| Formula | Case | Functional | Remark | Second-moment width √M2 of the full In, Ga and H ESR hyperfine envelope [mT] | Standard deviation of the full EPR spectrum due to In, Ga and H hyperfine splittings excluding the largest-contributing nucleus [mT] | Unpaired-spin participation ratio relative to the cell size (about 150 atoms) |
|---|---|---|---|---|---|---|
| amorphous Ga-Zn oxide (Ga:Zn = 1:5) | O vacancy holding one H (charge 0; as H on metal; the missing O was bonded to 1 Ga and 2 Zn; nearest metals Zn at 1.6 Å, Ga at 1.9 Å, Zn at 1.9 Å, Zn at 3.1 Å and Zn at 3.5 Å) | LAK on r2SCAN geometries | not checked against measurements; a learned potential made the glass; it may ionize in a larger cell; this form is never the stable one in HSE06 | 87.1 | 3.9 | 0.040 |